{"compound": "Cu3Ni3In2Sb2", "space_group": "Pmm2", "method": "LDA", "formation energy [eV per atom]": 0.04}
{"compound": "SrPbRu2O6", "space_group": "Pmma", "system": "Pmma order with 33% unlike pairs", "method": "PBEsol", "remark": "doubtful: it includes the strain energy of another functional's geometry", "formation energy [eV per atom]": -1.63}
{"compound": "HfSi4C5", "space_group": "R3m", "method": "PBEsol", "formation energy [eV per atom]": -0.14}
{"compound": "Li3Cu3NAs", "space_group": "Pmmm", "method": "PBE", "formation energy [eV per atom]": 0.04}
{"compound": "sulvanite copper niobium sulfide", "method": "PBE", "formation energy [eV per atom]": -0.62}
{"compound": "InGaSbAs", "space_group": "Cm", "method": "revPBE+D3(BJ)", "formation energy [eV per atom]": -0.08}
{"compound": "Mg2MoN2Cl", "space_group": "P-6m2", "method": "PBEsol", "formation energy [eV per atom]": -0.74}
{"compound": "Na6ZnGe2", "space_group": "C2/m", "method": "r2SCAN", "formation energy [eV per atom]": -0.16}
{"compound": "KLaSn2O6", "space_group": "P4/mmm", "method": "LDA", "formation energy [eV per atom]": -2.52}
{"compound": "ScZrIr4", "space_group": "F-43m", "method": "PBE", "formation energy [eV per atom]": -0.71}
{"compound": "anatase-type tin dioxide", "lab value": "SnO2 (P42/mnm): formation enthalpy = -577.6 kJ/mol (298 K)", "method": "MACE-MPA-0+D3(BJ) (machine-learned potential)", "formation energy [eV per atom]": -1.83}
{"compound": "CuInF4", "space_group": "R-3m", "method": "PBEsol", "formation energy [eV per atom]": -1.86}
{"compound": "LiLu4Co", "space_group": "F-43m", "method": "PBE", "formation energy [eV per atom]": -0.12}
{"compound": "WMoRu3Co3", "space_group": "Pm", "method": "r2SCAN", "formation energy [eV per atom]": 0.04}
{"compound": "HfMoO4", "space_group": "P2_1/c", "method": "r2SCAN", "remark": "doubtful: it includes the strain energy of another functional's geometry", "formation energy [eV per atom]": -2.94}
{"compound": "cubic cesium zirconium iodide", "method": "r2SCAN", "formation energy [eV per atom]": -1.64}
{"compound": "TaWRe2P4", "space_group": "Amm2", "method": "AM05", "formation energy [eV per atom]": -0.47}
{"compound": "In2SeS", "space_group": "P-6m2", "method": "PBE+D3", "remark": "doubtful: it includes the strain energy of another functional's geometry", "formation energy [eV per atom]": -0.59}
{"compound": "GaInBN3", "space_group": "P3m1", "method": "r2SCAN+SOC", "remark": "doubtful: it includes the strain energy of another functional's geometry", "formation energy [eV per atom]": -0.15}
{"compound": "FeNi2Cu", "space_group": "R3m", "method": "MACE-MPA-0 (machine-learned potential)", "formation energy [eV per atom]": 0.04}
{"compound": "CrTi6C4Al", "space_group": "P-6m2", "method": "PET-OMat-S (machine-learned potential)", "formation energy [eV per atom]": -0.65}
{"compound": "CsCl-type ZnAu", "lab value": "formation enthalpy = -46.1 kJ/mol (298 K)", "method": "LDA", "formation energy [eV per atom]": -0.25}
{"compound": "BiGa3Al2N6", "space_group": "P3m1", "method": "PET-MAD-S 1.6 (machine-learned potential)", "formation energy [eV per atom]": -0.65}
{"compound": "Ba3RuMn2O9", "space_group": "Cm", "method": "PBE+U", "formation energy [eV per atom]": -2.43}